Task: estimate the r2SCAN+rVV10 result for a surface O atom (bonded to 2 Ga, and to Hf of the adsorbate; 0.1 Å below the adsorbate-free surface's top heavy atom; one of 2 alike) beside intact adsorbed Hf(NMe2)4 on bare β-Ga2O3(010) (coverage 0.73 per nm²) (remark: the surface is metastable, as it has a lower form; partly dissociated, with a bond stretched by over 18%; a bond of the surface opens).
Answer: length of the shortest oxygen–gallium bond 1.87 Å, maximum O–Ga bond length 1.95 Å and surface–adsorbate O–Hf bond length 2.05 Å